{"compound": "cubic Y₂O₃", "space_group": "Ia3̄", "system": "N_O defect, charge +2, spin 1/2, about C1 symmetry, nucleus: Y with 5 O at 2.20 to 2.27 Å and 1 N at 2.30 Å, 2.3 Å from the atom with the most spin", "method": "r2SCAN on HSE06 geometries", "remark": "the isotropic part lacks core polarization", "isotropic hyperfine constant a of yttrium-89 [MHz]": 5.51, "Y-89 axial HFCC b (A∥ = a_iso + 2b) [MHz]": 0.29}
{"compound": "diamond cubic Si", "space_group": "Fd-3m", "system": "interstitial Y, charge 0, spin 3/2, about Td symmetry, nucleus: Y with 10 Si at 2.56 to 2.84 Å, part of the defect and with the most spin", "method": "r2SCAN on HSE06 geometries", "remark": "hardly checked against measurements for such a metal; the ground state is unsure; probably depends on the cell's size; the orbital term is left out, and may be large; the isotropic part lacks core polarization", "isotropic hyperfine constant a of yttrium-89 [MHz]": -0.78, "Y-89 axial HFCC b (A∥ = a_iso + 2b) [MHz]": 0.00}
{"compound": "cubic In₂O₃", "system": "Y_In defect, charge +1, spin 1/2, on the In site with 6 O at a mean 2.19 Å, about C2 symmetry, nucleus: Y with 6 O at 2.19 to 2.30 Å, part of the defect, 3.69 Å from the atom with the most spin", "method": "HSE06", "remark": "the isotropic part lacks core polarization", "isotropic hyperfine constant a of yttrium-89 [MHz]": 0.06, "Y-89 axial HFCC b (A∥ = a_iso + 2b) [MHz]": 0.06}
{"compound": "β-Si3N4", "space_group": "P63/m", "system": "Y on Si's site, charge +1, spin 1, about Cs symmetry, nucleus: Y with 7 N at 2.20 to 2.91 Å, part of the defect, 4.05 Å from the atom with the most spin", "method": "HSE06", "remark": "the isotropic part lacks core polarization", "isotropic hyperfine constant a of yttrium-89 [MHz]": 0.25, "Y-89 axial HFCC b (A∥ = a_iso + 2b) [MHz]": -0.08}
{"compound": "monoclinic HfO2", "space_group": "P21/c", "system": "Y on Hf's site, charge +1, spin 1, about C1 symmetry, nucleus: Y with 7 O at 2.17 to 2.36 Å, part of the defect, 2.36 Å from the atom with the most spin", "method": "r2SCAN on HSE06 geometries", "remark": "a lower, rearranged state exists; the isotropic part lacks core polarization", "isotropic hyperfine constant a of yttrium-89 [MHz]": -0.63, "Y-89 axial HFCC b (A∥ = a_iso + 2b) [MHz]": -0.86}